{"compound": "NiSc3Zn2", "space_group": "P4/mmm", "system": "(101) facet, 12.3 Å slab", "method": "HISS", "calculated energy band gap [eV]": 0.0}
{"compound": "Bi3AsS3", "space_group": "P21/m", "method": "TPSS", "calculated widest DOS gap near the Fermi level E_F [eV]": 0.627, "calculated HOMO-LUMO energy gap ΔE_HL [eV]": 0.627}